Simulation summary

Q: What does MACE-MPA-0 (machine-learned potential) give for K4Sb2Zn [R-3m]?
A: The average volume per atom is 44 Å³/atom.

Q: What does r²SCAN give for InLa2Pt2 [P4/mbm]?
A: The average volume per atom is 25 Å³/atom.

Task: estimate the r2SCAN+D3(BJ) result for Ga2N5Sc3 [Immm].
Answer: average volume per atom 11 Å³/atom

Task: estimate the MACE-MPA-0 (machine-learned potential) result for NiAg6Zn [P4/mmm].
Answer: average volume per atom 17 Å³/atom

Q: What does HSEsol give for Ti3TaN [Pm-3m]?
A: The average volume per atom is 14 Å³/atom.

Q: What does HSE06 give for GaAlP2 [R-3m]?
A: The average volume per atom is 21 Å³/atom.

Task: estimate the r2SCAN+rVV10 result for S4SnZr [Pmn21].
Answer: average volume per atom 23 Å³/atom

Task: estimate the r²SCAN result for AlIr3NbSi [I4/mmm].
Answer: average volume per atom 14 Å³/atom